Compound & Case & Theory & Remark & Energy of the initial state relative to the neutral dangling bond alone, H2 in the gas and an electron at the conduction edge of 4H-SiC [eV] & Energy of the transition state relative to the neutral dangling bond alone, H2 in the gas and an electron at the conduction edge of 4H-SiC [eV] & Energy of the final state relative to the neutral dangling bond alone, H2 in the gas and an electron at the conduction edge of 4H-SiC [eV] \\
\hline
dangling-bond C adatom (over second-layer C, Si3 backbonds) near N-treated SiO$_2$/4H-SiC on the polar faces & 0.5 Å into the amorphous SiO2 from interface 1, the Si face, (0001), of 4H-SiC against nitrided SiO2, total charge -1, reaction: C-H + H in a bond of the channel → bare C + H2 & HISS & one path at one site in one model; the bonds that change differ from those named; a lower spin state wasn't relaxed; the same calculation in HSE06 missed its lab check & -4.05 & 0.66 & -0.17 \\